Simulation summary

[HSE06 hybrid DFT] orthorhombic Ag2SbTe2Se in Cmc21, (1 1 0)-oriented surface, slab thickness = 12.4 Å: computed energy gap = 0.0 eV